DFT results

Vanadium at the aluminum position in zinc aluminate spinel (1 out of 8) was studied in r2SCAN meta-GGA, where its total spin moment ms of the cell equals 2 μ_B and its largest local magnetic moment (spin contribution) equals 1.634 μ_B. Ge substituting for As in SrAuAs in P63/mmc (1 in 8) was studied in DFT (PBEsol) (remark: doubtful), where its total spin moment ms of the cell equals 0.246 μ_B and its largest local magnetic moment (spin contribution) equals 0.021 μ_B. Gold at the nickel position in rock-salt nickel oxide (6.25% Au doping) was studied in v2-sregTM (remark: not the ground state; doubtful: the moment doesn't fit the electron count, so bands are partly filled on this k-mesh), where its total spin moment ms of the cell equals 28.64 μ_B and its largest local magnetic moment (spin contribution) equals 1.658 μ_B. Within r2SCAN+D3(BJ)-ATM, Sc substituting for Ca in CaCuF5 in C2/c (1 in 4) (remark: not the ground state) is found to have a total spin moment ms of the cell of 7 μ_B and a largest local magnetic moment (spin contribution) of 1.174 μ_B. Within r2SCAN meta-GGA, zinc at the titanium position in ramsdellite titanium dioxide (1 out of 8) is found to have a total spin moment ms of the cell of 2 μ_B and a largest local magnetic moment (spin contribution) of 0.547 μ_B. Iridium at the strontium position (9-fold site) in n = 2 Ruddlesden–Popper Sr3Ti2O7 (1 out of 12) was studied in BLYP, where its total spin moment ms of the cell equals 1 μ_B and its largest local magnetic moment (spin contribution) equals 0.653 μ_B. Within DFT (PBEsol), antimony at the tellurium position in CsAcTe2 in #166 (12.5% Sb doping) is found to have a total spin moment ms of the cell of 0.992 μ_B and a largest local magnetic moment (spin contribution) of 0.455 μ_B. Within TASK, a neutral Cr vacancy in CrTe2I in C2/m (24-atom cell) (remark: doubtful) is found to have a total spin moment ms of the cell of 12 μ_B and a largest local magnetic moment (spin contribution) of 3.317 μ_B. Within DFT (PBEsol), neutral interstitial zirconium in ZrVSi2O7 in #5 (periodic cell with 33 atoms) is found to have a total spin moment ms of the cell of 7 μ_B and a largest local magnetic moment (spin contribution) of 2.442 μ_B. Bismuth at the selenium position (3-fold site) in TiSe5 in #63 (3.33% Bi doping) was studied in rVV10 (remark: doubtful: the moment doesn't fit the electron count, so bands are partly filled on this k-mesh), where its total spin moment ms of the cell equals 0.889 μ_B and its largest local magnetic moment (spin contribution) equals 0.161 μ_B. Eu substituting for La (site 1 of 2) in cubic La2O3 in Ia-3 (1 in 16) was studied in r2SCAN meta-GGA, where its total spin moment ms of the cell equals 6 μ_B and its largest local magnetic moment (spin contribution) equals 5.903 μ_B. Hydrogen at the oxygen position in CaZrTeO6 in #149 (1 out of 18) was studied in vdW-DF2, where its total spin moment ms of the cell equals 0.994 μ_B and its largest local magnetic moment (spin contribution) equals 0.189 μ_B. Tellurium at the bromine position in Li4CuNBr2 in #71 (1 out of 10) was studied in r2SCAN+D3(BJ), where its total spin moment ms of the cell equals 1 μ_B and its largest local magnetic moment (spin contribution) equals 0.117 μ_B. Within HSE06 hybrid DFT, a neutral cobalt vacancy defect in CoNi2AgAl4 in #123 (periodic cell with 32 atoms) (remark: doubtful) is found to have a total spin moment ms of the cell of 5.463 μ_B. Within r2SCAN+rVV10, cobalt at the magnesium position in magnesium acetylide (MgC2) in #136 (1 out of 16) is found to have a total spin moment ms of the cell of 1 μ_B and a largest local magnetic moment (spin contribution) of 1.034 μ_B. Within DFT-LDA, a neutral bismuth-on-sulfur antisite in KBiSTe in #160 (periodic cell with 28 atoms) is found to have a total spin moment ms of the cell of 0.921 μ_B and a largest local magnetic moment (spin contribution) of 0.262 μ_B.